Computed values

Crystal	Space group	Method	Remark	Result
CaLa2Se4	I-42d	r2SCAN + SOC	-	spin splitting ΔEVB 0.00 meV; spin-splitting energy ΔE (CB) 0.00 meV; conduction-band spin-splitting constant α 0.06 eV Å
ErAu3	Pmmn	r2SCAN meta-GGA	-	real part of the dielectric function at 633 nm -9.6; optical dielectric constant (imaginary part, 633 nm) 17
Sc4CBi2N	P-3m1	r2SCAN meta-GGA	metallic, and in good metals electrons carry most of the heat	K/μ 1.91; longitudinal wave velocity 4.92 km s⁻¹; transverse speed of sound 2.73 km s⁻¹; Debye velocity 3.05 km s⁻¹; Debye temperature 344 K; minimum lattice thermal conductivity κ_min 0.83 W m-1 K-1
Sr4Pd3In	Pmm2	r2SCAN meta-GGA	-	G-modulus 15.1 GPa; Young's modulus E 40.0 GPa; Poisson's ratio 0.32; density 5.50 g/cc; incompressibility K 36.7 GPa; universal elastic anisotropy (AU) 0.24
PuOF	P4/nmm	r2SCAN meta-GGA	-	magnetic moment per atom 0.00 Bohr magnetons per atom
La2Ni7Ga12	P-6	r2SCAN meta-GGA	-	⟨q_Bader⟩(La) 1.48 e; ⟨q_Bader⟩(Ni) -0.55 e; ⟨q_Bader⟩(Ga) 0.07 e
NiP5O14	P2_1/c	HSE06 hybrid DFT	-	calculated minimum direct band gap 0.89 eV
GdHCl2	P63/mmc	r2SCAN+rVV10	-	formation enthalpy -2.08 eV/atom
Mg6AgGa	I4/mmm	r2SCAN meta-GGA	-	density of states at the Fermi level 0.33 per eV per atom
Cs4K2CuSi2O8	P42/mnm	HSE06 hybrid DFT	-	calculated minimum direct band gap 4.19 eV
Ca5Ga4	C2/m	r2SCAN meta-GGA	-	imaginary part of the interband dielectric function at 0.5 eV 59; imaginary part of the interband dielectric function at 0.75 eV 30; imaginary part of the interband dielectric function at 1 eV 16; imaginary part of the interband dielectric function at 1.25 eV 20; imaginary part of the interband dielectric function at 1.5 eV 22; imaginary part of the interband dielectric function at 2 eV 15
Ca2BiMnO6	C2/m	r2SCAN+U	-	energy above the convex hull 80 meV/atom; density 5.80 g/cc; E_form (SOC) -2.206 eV/atom